First-principles data

At the r2SCAN+rVV10//rev-vdW-DF2 level, SiH₃SiH₂/CO-covered δ-Ni₂Si(100) (b < a < c, Ni-terminated, 5.7 CO/nm²) (simulation cell of 1.05 nm² in the surface plane) (remark: the same calculation in rev-vdW-DF2 missed its lab check on clean surfaces; the layer rearranges into a higher form than its reference, and a lower one may exist) shows a formation energy (reference species: SiH₄(g), H₂(g)) of -1.65 eV.
According to optB88-vdW//rev-vdW-DF2, SiHCH₃ adsorbed on the NiSi (010) facet terminated by nickel and silicon (b axis shortest, c axis longest) (remark: the same calculation in rev-vdW-DF2 missed its lab check; some starts fell apart, so it may be short-lived) has an energy of formation from CH₄(g), SiH₄(g) and H₂(g) of -0.92 eV.
According to HSE, interstitial H near the interface of Al2SiO5 on GaN(0001) (2.5 Å into the amorphous Al2SiO5 from interface 1, the Ga face, (0001), of GaN against Al2SiO5, bonded to 1 O at charge +1, bonded to 1 Al + 1 Si at charge -1, Fermi level at the VBM of GaN, against H2 molecules) (remark: one site in one model; includes a wider rearrangement of the stack; not checked against measurements) has a formation energy, charge state -1 of 3.84 eV.
According to HSE, an O vacancy holding one H in amorphous In-Hf oxide (In:Hf = 5:1) (mean over 6 sites with 4 In around the site, Fermi level at the conduction band minimum, against ½O2 and ½H2) (remark: a learned potential made the glass; not checked against measurements) has a formation energy of the defect in the +1 charge state of 3.12 eV.
At the RPBE//rev-vdW-DF2 level, CH3CHCHC adsorbed on Si-terminated hexagonal MoSi2(10-11) (remark: the same calculation in rev-vdW-DF2 missed its lab check) shows a formation energy (reference species: CH₄(g), H₂(g)) of 4.93 eV.
At the HISS level, interstitial C near the interface of nitrided SiO2 on the polar faces of 4H-SiC (2.2 Å into the amorphous SiO2 from interface 2, the C face, (000-1), of 4H-SiC against nitrided SiO2, bonded to 1 O + 1 Si at charge +2, bonded to 1 O + 2 Si at charge -2, Fermi level at the VBM of 4H-SiC, against graphite) (remark: one site in one model; includes a wider rearrangement of the stack; not converged with the cell's size; not checked against measurements) shows a formation energy, charge state +2 of 1.87 eV.
At the r2SCAN+rVV10//rev-vdW-DF2 level, CH₃CH(CH₂)NC(CH₃)NCH(CH₃)CH₃ on Co/Si-terminated CoSi(100) with 15.4 preadsorbed Si atoms per nm² (simulation cell of 1.56 nm² in the surface plane) (remark: the same calculation in rev-vdW-DF2 missed its lab check on clean surfaces; the surface itself rearranges; the layer rearranges into a lower form than its reference; an adsorbed state may be short-lived; the layer is metastable; the slab's lower magnetic state isn't used) shows an energy of formation from CH₄(g), NH₃(g) and H₂(g) of 6.12 eV and an E_ads − E_ads(clean surface), positive if weaker of 0.46 eV.
According to r2SCAN+rVV10//rev-vdW-DF2, Ir(100) with adsorbed IrO (remark: the same calculation in rev-vdW-DF2 missed its lab check) has a reaction energy of formation from solid iridium, gaseous H₂O and gaseous H₂ of 0.29 eV.
At the r2SCAN+rVV10//rev-vdW-DF2 level, CH₃CO adsorbed on O-precovered Rh(111) with 11.9 O atoms per nm² (simulation cell of 1.01 nm² in the surface plane) (remark: the same calculation in rev-vdW-DF2 missed its lab check on clean surfaces; the slab's lower magnetic state isn't used) shows an energy of formation from CH₄(g), H₂O(g) and H₂(g) of 2.36 eV and an E_ads − E_ads(clean surface), positive if weaker of 0.82 eV.
At the r2SCAN+rVV10 level, an O vacancy near the interface of amorphous Al2O3 on SnO(001) (1.5 Å into the amorphous Al2O3 from interface 2, at a site bonded to 3 Al, Fermi level at the VBM of SnO, against O2 molecules) (remark: one site in one model; not checked against measurements) shows a formation energy, charge state +1 of 7.21 eV and a formation energy, charge state 0 of 6.68 eV.
At the r2SCAN+rVV10//rev-vdW-DF2 level, atomic Si adsorbed on Si-terminated PtSi(011) (axes b < a < c) precovered with 15.8 Si per nm² (1.58 nm² cell) (remark: the same calculation in rev-vdW-DF2 missed its lab check on clean surfaces; the search may have missed a lower arrangement of the layer) shows a formation energy (reference species: SiH₄(g), H₂(g)) of 0.19 eV and an E_ads − E_ads(clean surface), positive if weaker of 0.14 eV.
At the HSE level, O_i point defect near the interface of a-ZrO₂ on a-Al₂O₃ (4.9 Å inward from interface 1 in amorphous Al₂O₃, bonded to 2 Al + 1 O at q = +2 and to 4 Al at q = -2, Fermi level at a-ZrO₂ VBM, chemical potentials from O₂ molecules) (remark: one site in one model; not checked against measurements) shows a formation energy, charge state +1 of -0.04 eV and a formation energy, charge state 0 of 1.01 eV.
According to optB88-vdW//rev-vdW-DF2, the Ta adatom on F-precovered, Al-terminated Al₃Ta(110) (8.6 F/nm²) (simulation cell of 1.4 nm² in the surface plane) (remark: the same calculation in rev-vdW-DF2 missed its lab check on clean surfaces; the surface itself rearranges) has a formation energy, Ta(s) reference of 1.55 eV and an E_ads − E_ads(clean surface), positive if weaker of -0.59 eV.
At the r²SCAN level, an As vacancy in the interfacial region between Al₂O₃ and the In-terminated InAs(001) substrate (2.0 Å into the InAs from interface 1, the upper cation-terminated (001) face of InAs against Al2O3, at a site bonded to 4 In, Fermi level at the VBM of InAs, against grey As) (remark: one site in one model; includes a wider rearrangement of the stack; the defect moves or rebonds away from this site; not checked against measurements) shows a formation energy, charge state -1 of 2.60 eV.
At the optB88-vdW//rev-vdW-DF2 level, Ru(acac)2(CO) adsorbed on Al/Ru-terminated RuAl(110) (acac: acetylacetonate) (remark: the same calculation in rev-vdW-DF2 missed its lab check) shows an E_form using solid Ru and CH₄, H₂O and H₂ gases as references of 8.99 eV.
According to HISS, an O vacancy near the o-Hf₀.₅Zr₀.₅O₂(100)/a-Al₂O₃ interface (0.1 Å into the amorphous Al2O3 from interface 2, at a site bonded to 2 Al + 1 Hf + 1 Zr, Fermi level at the VBM of orthorhombic Hf0.5Zr0.5O2, against O2 molecules) (remark: one site in one model; not checked against measurements) has a formation energy, charge state +1 of 1.52 eV, a formation energy, charge state 0 of 6.30 eV and a formation energy, charge state -1 of 11.97 eV.